crystal & system & theory & remark & EB(Hf 4f7/2) (adsorbate-free surface E_vac = 0, calibrated to one experimental line) [eV] \\
\hline
OH-terminated m-HfO₂(-111) (terminal OH: 2.3 nm⁻², bridging OH: 2.3 nm⁻²) & surface Hf atom (bonded to 6 O, and to O of the adsorbate; 1.6 Å below the adsorbate-free surface's top heavy atom; one of 2 alike) beside the adsorbed product of the step O-MoO2Cl* + H2O → O-MoO2(OH)* + HCl (earlier: MoO2Cl2 binds at O-H and loses Cl as HCl), at a coverage of 0.76/nm² & HSE06 ΔSCF on r2SCAN+rVV10 geometries & its lab check passed, but had no case like this; its calibration, in a metal, may not carry over; the product may have lower forms; less sure for a transition metal in a compound & 21.46 \\